DFT results

| crystal | space group | theory | highest magnetic moment on any atom [μB] | Js [T] | ferromagnetic stabilization energy relative to the lowest competing magnetic order [meV per magnetic atom] |
|---|---|---|---|---|---|
| MgV₄Se₈ | F4̄3m | r2SCAN meta-GGA | 1.56 | 0.25 | 18 |